Computed values

## interstitial O near the interface of amorphous SiO2 on monolayer MoS2, 0.1 Å into the monolayer MoS2 from interface 1, bonded to 1 S at charge 0, bonded to 1 S at charge -2, Fermi level at the VBM of monolayer MoS2, against O2 molecules
HSE06+D3(BJ) results
remark: one site in one model; not checked against measurements
E_form(q = 0): -0.75 eV

## F substituting for O at the (101) twin boundary in monoclinic HfO2, charge +1, one solute atom per 0.82 nm²
GGA-PBEsol results
remark: not checked against measurements; no finite-size charge correction
energy of the solute at its most stable segregation site minus that on a substitutional site in bulk HfO2: -0.15 eV